DFT results

Au2Cu [P-3m1], (0001) surface, 6.6 Å film by WC → WF 4.91 eV
Se2W, 2D form by DFT-PBE (remark: doubtful) → WF 4.87 eV
Te, (001)-oriented film, roughly 10 Å in thickness, outermost Te sites occupied by Se by PBE+SOC → WF 5.48 eV
Ge2NiPd(100) surface [Pmn2_1], slab thickness = 7.0 Å by DFT-PBEsol → WF 4.60 eV